DFT results

MnSr$_4$N$_4$ (space group P$\bar{1}$) | r2SCAN shifted to the HSE06 gap | n(0) 3.06 | ion-clamped dielectric constant 9.35 | n(589 nm) 2.50 | static electronic birefringence 0.223 | birefringence at 589 nm 0.467 | direct-transition absorption onset at α = 1 × 10⁴ cm⁻¹ 0.89 eV